Calculated properties

r2SCAN gives the interface between Ru3Nb and amorphous SiO2 (remark: a learned potential made the glass) an effective workfunction Φ_eff of 4.210 eV, a work function of the separated electrode of 4.340 eV and a work of adhesion W_ad for rigid separation of 1.019 J/m².
r2SCAN gives crystalline MoSc on amorphous Al2O3 (remark: a learned potential made the glass; this method failed its lab check) an effective workfunction Φ_eff of 3.596 eV.
r2SCAN predicts that the interface between LuNi and amorphous HfO2 (remark: a learned potential made the glass; this method failed a lab check: effective work function on HfO₂) has an effective workfunction Φ_eff of 3.507 eV.
r2SCAN predicts that the interface between largely disordered Zn3W and amorphous ZrO2, with 2 interfacial O atoms per nm² (remark: a learned potential made the glass; this method failed its lab check) has an effective workfunction Φ_eff of 4.117 eV.